As2GaIn2N [P3m1], at p = 3 GPa by PBE => density of states within about 0.2 eV of the Fermi energy 0.182 states/eV per atom
HfZrC2 [P4/mmm] by LAK => density of states within about 0.2 eV of the Fermi energy 0.101 states/eV per atom
C5TaW4 [P-6m2] by LDA => density of states within about 0.2 eV of the Fermi energy 0.261 states/eV per atom
HfN2Ru [P-6m2] by r2SCAN => density of states within about 0.2 eV of the Fermi energy 1.066 states/eV per atom, mean magnitude of the group velocity on the Fermi surface 2.097 10⁵ m/s
α-Zr [P63/mmc], +1% biaxial strain in the (10-10) plane by LDA => density of states within about 0.2 eV of the Fermi energy 1.095 states/eV per atom, mean magnitude of the group velocity on the Fermi surface 3.181 10⁵ m/s
HfNbO4 [P-4m2], constrained to the HfTiO4 lattice by LAK => density of states within about 0.2 eV of the Fermi energy 0.703 states/eV per atom
Hf4MgPt [C2/m] by LDA => density of states within about 0.2 eV of the Fermi energy 0.657 states/eV per atom
double perovskite Ba2CaO6Os by revPBE => density of states within about 0.2 eV of the Fermi energy 0.461 states/eV per atom, spin polarisation near the Fermi level 87.62 %, highest spin moment of any atom 0.832 Bohr magnetons
silicon carbide [Pmm2] by r2SCAN => density of states within about 0.2 eV of the Fermi energy 0.140 states/eV per atom
NaBiH6 [R-3], -1.5% biaxial strain in the (0001) plane by r2SCAN (remark: doubtful) => density of states within about 0.2 eV of the Fermi energy 0.033 states/eV per atom
C2SiW [P63mc], -1% biaxial strain parallel to (11-20) by PBEsol => density of states within about 0.2 eV of the Fermi energy 0.456 states/eV per atom, strain energy 3.477 meV atom⁻¹, average in-plane stress (tensile positive) -4.814 GPa
Al3Ru3Ti2 [P-4m2], +0.8% biaxial strain parallel to (100) by PBE => density of states within about 0.2 eV of the Fermi energy 0.504 states/eV per atom, strain energy 0.655 meV atom⁻¹, average in-plane stress (tensile positive) 0.979 GPa